{"compound": "TiNb4", "space_group": "C2/m", "system": "(001) surface, 8.3-Å-thick slab", "method": "DFT (PBEsol)", "surface formation energy [J/m^2]": 2.69}
{"compound": "IrCoNi2Al4", "space_group": "I4mm", "system": "(100) surface, 6.0-Å-thick slab", "method": "PET-OMat-S (machine-learned potential)", "surface formation energy [J/m^2]": 1.74}
{"compound": "TiAg2Al", "space_group": "P4/mmm", "system": "(110) surface, 8.4-Å-thick slab", "method": "r2SCAN meta-GGA", "surface formation energy [J/m^2]": 1.31}
{"compound": "CrTiHfN3", "space_group": "P3m1", "system": "(11-20) surface, 4.6 Å film", "method": "DFT (PBEsol)", "remark": "not the ground state; doubtful", "surface formation energy [J/m^2]": 2.90}